Simulation summary

Q: What does PBEsol give for the densely packed, square-faceted A step on the (111) facet of cubic cobalt (Co) [Fm3̄m] (unreconstructed, one layer high, from the vicinal (557) surface with terraces 12.0 Å wide) (remark: the same calculation in r2SCAN+rVV10 missed its lab check)?
A: The E_step per period along the step is 529 meV and the E_step per unit length is 216.0 meV/Å.

Task: estimate the r2SCAN+rVV10 on rescaled PBEsol geometries result for the [011̄]-oriented step edge, as found on vicinal surfaces inclined toward (111), on the (211) face of cubic tungsten (W) [Im3̄m] (unreconstructed, one layer high, from the vicinal (533) surface with terraces 14.6 Å wide) (remark: this method missed its lab check; not converged with the slab's thickness or the k-mesh; run without spin, though a magnetic state lies lower; depends on the convention for the terraces' area, here their perpendicular projection).
Answer: E_step per period along the step 438 meV and E_step per unit length 97.8 meV/Å

Q: What does RPBE on rescaled PBEsol geometries give for the open step along [11-2] on the (111) surface of Ni [Fm-3m] (unreconstructed, one layer high, from the vicinal (243) surface with terraces 7.3 Å wide) (remark: the same calculation in r2SCAN+rVV10 missed its lab check)?
A: The E_step per period along the step is 692 meV and the E_step per unit length is 158.9 meV/Å.

Q: What does RPBE on rescaled PBEsol geometries give for the open [112̄] step on the (111) surface of nickel disilicide (NiSi₂) (fluorite structure, unreconstructed, terrace ending in a whole Si-Ni-Si layer, one layer high, from the vicinal (597) surface with terraces 13.3 Å wide, second lowest-energy edge termination in PBEsol at midway chemical potentials, whose least coordinated atom is Si with 5 neighbours, with 1 more Si atom per period than the crystal and its terraces would have) (remark: the same calculation in r2SCAN+rVV10 missed its lab check)?
A: The step-edge formation energy per repeat (Δμ at the centre of the window between the elemental limits) is 1033 meV, the E_step per unit length (μ midway between the pure-element limits) is 154.1 meV/Å, the step energy per repeat unit under Ni-rich conditions (Δμ_Ni = 0 relative to elemental Ni) is 1267 meV and the step energy per repeat unit under Si-rich conditions (Δμ_Si = 0 relative to elemental Si) is 799 meV.

Task: estimate the PBEsol result for the step edge parallel to [11̄2] between (110) terraces of cubic iridium (Ir) [Fm3̄m] (unreconstructed, one layer high, from the vicinal (11 9 -1) surface with terraces 11.1 Å wide) (remark: the same calculation in r2SCAN+rVV10 missed its lab check; not converged with the slab's thickness or the k-mesh).
Answer: E_step per period along the step 246 meV and E_step per unit length 52.4 meV/Å